formula, space group, system, experimental value, functional, remark, electron affinity [eV]
monoclinic strontium zinc tungstate, -, "(010) facet, film thickness 11.4 Å", -, PBEsol, -, 3.4
ZrTiO4, I-4m2, "(100) surface, 7.8 Å film", -, HSE06, -, 3.3
WSeTe, P-3m1, "2D sheet, layer number N = 1", -, rev-vdW-DF2, doubtful, 4.0
InBNP, P3m1, "(11-20) facet, film thickness 8.4 Å", -, PBE, -, 4.4
wurtzite indium phosphide, P63mc, "(11-20) facet, film thickness 4.2 Å", InP (F-43m): electron affinity 4.38 eV (p-type), HSE06@PBE, -, 3.3
ZnGeBr6, R3, "2D sheet, 3 layers thick", -, LDA, doubtful, 5.9
lanthanum oxyiodide, P4/nmm, "2D sheet, layer number N = 1", -, HSE06, -, 2.4
wurtzite magnesium telluride, -, "(10-10) facet, film thickness 8.0 Å", -, HSE06@PBE, -, 3.1
alpha-HAlO2, -, "(010) facet, film thickness 7.1 Å", -, PBE+D3, -, 2.5
ordered In0.6Al0.4As0.4Sb0.6, Imm2, "(100) facet, film thickness 6.7 Å", -, PBE, -, 4.6
alpha-trititanium pentoxide, -, "(001) facet, film thickness 4.9 Å", -, PBE, -, 3.7
Al2AsBi, P3m1, "(11-20) facet, film thickness 10.7 Å", -, B3LYP, -, 3.3
GaInAsBi, R3m, "(11-20) facet, film thickness 8.9 Å", -, WC, -, 4.0
Ga2AsN, Cm, "(010) facet, film thickness 16.0 Å", -, PBEsol, -, 4.1
W3Se5S, -, 2D sheet, -, rev-vdW-DF2, doubtful, 3.9
AgBiSCl2, Cmcm, "(100) facet, film thickness 6.0 Å", -, PBEsol, -, 4.3
zinc-blende cadmium telluride, F-43m, "(110) facet, film thickness 9.2 Å", "CdTe (cubic, F-43m): electron affinity 4.28 eV", PBEsol+D3, -, 3.7
ordered AlP0.4As0.6, I-4m2, "(100) facet, film thickness 7.9 Å", -, HSE06, -, 4.0
magnesium metasilicate, C2/m, "(001) facet, film thickness 16.7 Å", -, PBE, -, 3.3
LiAgF2, Pmn21, "(100) facet, film thickness 7.8 Å", -, PBE, -, 4.7
B2NP, P3m1, "(11-20) surface, 8.6 Å film", -, PBEsol, -, 4.0
GaAl2P3, P3m1, "(11-20) surface, 3.9 Å film", -, PBE, -, 3.8
bismuth bromide, -, 2D sheet, -, PBE, -, 4.3
Ge5Si, Imm2, "(100) facet, film thickness: 4.0 Å, termination: H", -, HSE06, -, 2.6